Calculated properties

bare RuAl(110), surface Ru atom (bonded to 6 Al and 4 Ru, and to 2 Cl of the adsorbate; 0.2 Å above the adsorbate-free surface's top heavy atom) beside reacted NbCl5 (split into Cl3Nb (on Al and Ru) and 2 × Cl (on Al and Ru)), coverage 1.00 per nm²
functional: PBEsol ΔSCF on r²SCAN+rVV10 geometries
remark: its lab check passed, but had no case like this; other products may be lower
Ru 3d5/2 core-level shift with respect to the substrate line: 0.18 eV